First-principles data

vacant Ge site near the interface between a pseudomorphic Si0.5Ge0.5 layer and its Si(001) substrate, in Si0.5Ge0.5, 2.1 Å from interface 1, bonded to 4 Si atoms by TASK (remark: one site in one model; shallow levels aren't counted; a nearby site is lower; a lower state of another sort isn't counted) -> equilibrium charge state with E_F = E_VBM of Si0.5Ge0.5 0.00 e, charge state with the lowest formation energy for E_F at the CBM of Si0.5Ge0.5 -2 e
Si dangling bond (backed by two Si and one Ge) with N in place of the Si near the interface of HfO2/SiO2 on Si0.5Ge0.5(001) strained to Si, 0.6 Å into the Si0.5Ge0.5 from interface 1, its upper (001) face against SiO2 by TASK (remark: one site in one model; shallow levels aren't counted) -> equilibrium charge state with E_F = E_VBM of Si0.5Ge0.5 0.00 e, charge state with the lowest formation energy for E_F at the CBM of Si0.5Ge0.5 -2 e
Ge monovacancy in the vicinity of the Si0.5Ge0.5(001)/SiO2 interface with Si0.5Ge0.5 epitaxially strained to Si, at a depth of 4.9 Å in the Si0.5Ge0.5 from interface 1, with 2 Ge + 2 Si as nearest neighbors by HSE06 (remark: one site in one model; shallow levels aren't counted; the defect moves or rebonds away from this site; its rebonding leaves an atom further out short of a bond) -> equilibrium charge state with E_F = E_VBM of Si0.5Ge0.5 0.00 e, charge state with the lowest formation energy for E_F at the CBM of Si0.5Ge0.5 -2 e